KLi2VO4 (space group I-42m); MACE-MPA-0+D3(BJ) (machine-learned potential); volume: 12.6 Å³ per atom
Mg2TiO4 (dimagnesium titanate) (space group P4122), Bi-for-Mg substitution (Bi_{Mg}) (6-fold site), substitution level 1/8; RS-DDH (remark: doubtful); calculated widest gap near the Fermi level: 2.401 eV
L21 ScAg2In, neutral In-on-Ag antisite (In_{Ag}), 64-atom simulation cell, with respect to the elemental phases; HSE06 hybrid DFT (remark: doubtful: it includes the strain energy of another functional's geometry); defect formation energy: 0.24 eV
Mg4AgIn5, (110) thin film, thickness of about 9 Å, with substitution of the outermost In by Ga; r2SCAN meta-GGA; work function: 3.86 eV
YSc3Al2N6 (space group C2/m), neutral Y-on-Sc antisite (Y_{Sc}) (site 2 of 2), 36-atom simulation cell, with respect to the elemental phases; r2SCAN meta-GGA; defect formation energy: 0.91 eV
Mg2MnPd3 (space group P-3m1), (10-10) surface, 3.8 Å film; r2SCAN meta-GGA (remark: not the ground state); work function: 3.98 eV
zinc blende boron monoarsenide (1 1 0) surface, 16.9 Å thin film; r2SCAN meta-GGA; mean distance to the nearest neighbour: 2.053 Å; distance between the film's outermost nuclei: 15.58 Å; shortest distance between two atoms: 2.000 Å
ReB2-type ruthenium diboride; PBEsol+DMFT; largest lasting moment of a d shell in the paramagnet: 0.039 μB; largest instantaneous moment of a d shell: 1.528 μB; mass enhancement of the quasiparticles: 1.107
CaY2Au3 (space group P4/mmm); GGA-PBEsol; bulk modulus: 76 GPa
VFeSb (space group P63/mmc); r2SCAN meta-GGA; density of states within about 0.4 eV of the Fermi level: 1.140 states/eV per atom; spin polarisation near the Fermi level: -0.70 %; largest spin moment on one atom: 2.160 μB
SrCrNiP2 (1 0 0) surface (space group I-4m2), 15.2 Å thin film; r2SCAN meta-GGA; density of states within about 0.2 eV of the Fermi level: 0.319 states/eV per atom; spin polarisation near the Fermi level: 44.05 %; largest spin moment on one atom: 2.996 μB
Zr3C, (11-20) thin film, ~8 Å thick; GGA-PBEsol; calculated band gap: 0.00 eV
Ti3Nb13 (space group Amm2), Sc-for-Nb substitution (Sc_{Nb}) (site 3 of 7), substitution level 1/26; HISS (remark: doubtful: the cells may differ in a second way, such as a distortion that only some of them made, so their differences needn't come from the stated change); density of states within about 0.4 eV of the Fermi level: 0.949 states/eV per atom
La4H8BrCl3 (space group Pm); r2SCAN+D3(BJ); mean electron mass: 2.50 electron masses
Ge2BiInTe5 (space group P3m1), neutral Ge-on-In antisite, 36-atom cell, from the pure elements; rVV10; defect formation energy: 0.17 eV
Ca2LaN2 (space group R-3m), (11-20) surface, 7.4 Å film; PET-OMAD-S (machine-learned potential); surface energy: 0.61 J/m²
Y4P3Se (space group I4/mmm), neutral P vacancy (site 1 of 2), 32-atom cell, from the pure elements; PET-OMAD-S (machine-learned potential); defect formation energy: 3.94 eV
Sc4RhGa3 (space group P4/mmm); HSEsol; calculated band gap: 0.00 eV
Zr3RhCu2Al3 (space group P31m); r2SCAN meta-GGA; lattice constant a: 6.565 Å; lattice constant c: 4.046 Å
Ag4TaNb3O12 (space group Im-3m); SevenNet-l3i5 (machine-learned potential); elastic Debye temperature: 471.3 K
γ-TaNO (0 0 1) surface, 6.4 Å thin film; r2SCAN meta-GGA; ionization potential: 6.25 eV
Heusler TiCo2Al (space group Fm-3m), W-for-Ti substitution (W_{Ti}), W doping level: 12.5%; PBEsol+DMFT; largest lasting moment of a d shell in the paramagnet: 0.416 μB; largest instantaneous moment of a d shell: 1.581 μB
Hf5Al2N3 (space group R-3m), neutral C in an interstitial position (C_{i}), 40-atom simulation cell, with respect to the elemental phases; r2SCAN+SOC (remark: doubtful: it includes the strain energy of another functional's geometry); defect formation energy: 0.73 eV
Ce4Rh12Si (space group Im-3m), neutral Rh-on-Ce antisite, 34-atom cell; MVS; density of states within about 0.4 eV of the Fermi level: 1.032 states/eV per atom